Simulation summary

crystal & space group & case & theory & remark & isotropic part of the hyperfine interaction with cadmium-111 [MHz] & anisotropic ¹¹¹Cd hyperfine coupling constant b (A∥ = a + 2b) [MHz] \\
\hline
β-Si3N4 & P63/m & Cd on Si's site, charge 0, spin 1, about Cs symmetry, nucleus: Cd with 4 N at 2.03 to 2.13 Å, part of the defect, 2.1 Å from the atom with the most spin & DD-PBE0 on HSE06 geometries & the isotropic part lacks core polarization & 128 & -7.15 \\